formula	space group	system	theory	remark	volume change at 10% tensile strain [%]	volume change at 12.5% tensile strain [%]	volume change at 15% tensile strain [%]	volume change at 17.5% tensile strain [%]	volume change at 18.8% tensile strain [%]	volume change at 20% tensile strain [%]
platinum dialuminide (PtAl2)	Fm-3m	fluorite structure, [111] tension at a constant hydrostatic pressure of 8 GPa, other stress components relaxed, stress and strain relative to the hydrostatic state	r2SCAN	past the first instability in r2SCAN	2.0	2.3	2.7	3.1	3.3	3.4